First-principles data

RPBE ΔSCF on r²SCAN+rVV10 geometries gives a surface Ta atom (bonded to H and 10 Ta, and to Br of the adsorbate; 0.1 Å above the adsorbate-free surface's top heavy atom) beside reacted HBr (split into Br (on Ta) and H (on Ta)) on pristine Ta(110) (adsorbed at an areal density of 0.81/nm²) (remark: other products may be lower) a Ta 4f7/2 core-level binding energy relative to EF (calibrated against one experimental peak) of 22.16 eV and a binding energy offset of the tantalum 4f7/2 photoemission peak from the substrate's own peak of 0.59 eV.
r²SCAN ΔSCF on r²SCAN+rVV10 geometries gives a surface Ta atom (bonded to H and 3 N; level with the adsorbate-free surface's top heavy atom; one of 2 alike) beside reacted hexafluoroacetylacetone (enol) (split into C5HF6O2 (on Ta) and H (on Ta)) on bare θ-TaN(0001), ending in Ta (adsorbed at an areal density of 1.12/nm²) (remark: its lab check passed, but had no case like this; the surface is metastable, as it has a lower form; its calibration, in a metal, may not carry over; other products may be lower) a Ta 4f7/2 core-level binding energy relative to EF (calibrated against one experimental peak) of 22.81 eV.